Q: What does r2SCAN give for vanadium pentoxide (V₂O₅) (Fdd2, no. 43)?
A: The Fröhlich coupling α of the electrons is 2.89, the binding of the electrons' large polaron is 295.1 meV, the mass of the electrons' large polaron is 5.140 mₑ, the Fröhlich coupling α of the holes is 5.57, the electronic permittivity behind the polarons is 3.31 and the static permittivity behind the polarons is 6.1.